[HSE06] hexagonal CsH (space group P63/mmc, no. 194), (10-10) slab, 18.6 Å film: surface energy per unit area = 0.2 J/m2
[TM] tetragonal LaPtGe3 (space group I4mm, no. 107), (100) slab, 4.5 Å film (remark: doubtful: it includes the strain energy of another functional's geometry): surface energy per unit area = 1.1 J/m2